DFT results

r2SCAN+rVV10 run on La₇Rh₃ (space group P6₃mc, hexagonal), Y substituting for La (site 2 of 3), sublattice concentration 1/28 finished: theoretical highest occupied to lowest unoccupied eigenvalue gap = 0.000 eV
SevenNet-0+D3(BJ) (machine-learned potential) run on α-SrSiO3 (space group C2/c) finished: heat of formation = -3.13 eV atom⁻¹ [measured: formation enthalpy -1601 kJ/mol (298 K)]